Simulation summary

Calculations on ThPb (No. 141) with BLYP yield a computed energy gap of 0.00 eV.
With GGA-PBE, we obtain for Ga5AlAs6 (No. 8) a computed energy gap of 0.35 eV.
Calculations on In2GaAlO6 (No. 146) with GGA-PBE yield a computed energy gap of 1.94 eV.
Calculations on SnGe2O6 (C222) with HSE06@PBE yield a computed energy gap of 4.37 eV.
With HSE06@PBE, we obtain for InGa5N6 (No. 8) a computed energy gap of 2.44 eV.
With revPBE, we obtain for Co3PdGeSi3 (No. 6) a computed energy gap of 0.00 eV.
Measurements on AlP (cubic, F-43m) find a band gap of 2.42 eV. With LAK, we obtain for wurtzite aluminum monophosphide (No. 186) a computed energy gap of 2.67 eV.
With r2SCAN meta-GGA, we obtain for GaMgInO4 (No. 160) a computed energy gap of 2.76 eV.
Calculations on Li3Hg (No. 221) (lattice fixed to that of Ag3Hg) with vdW-DF-cx yield a computed energy gap of 0.00 eV.
With GGA-PBE, we obtain for BaPt2 (No. 227) a computed energy gap of 0.00 eV.
Calculations on a sheet of Mo2SSe3 with HSE03 yield a computed energy gap of 1.79 eV.
With r²SCAN+D3(BJ), we obtain for SnF4 (I4/mmm) a computed energy gap of 4.07 eV.
With HSE06 hybrid DFT, we obtain for Pb3SnS2Te2 (No. 123) a computed energy gap of 0.18 eV.
When SiC (P63mc) is measured, the band gap is 3.2 eV (2H). Calculations on 2H-SiC (P63mc) (started as wurtzite) with WC yield a computed energy gap of 2.16 eV.
With GGA-PBEsol, we obtain for LiSi2C4 (No. 38) a computed energy gap of 0.00 eV.
Calculations on RbO4Cl (F-43m) with GW (G0W0 from PBE) yield a computed energy gap of 8.43 eV.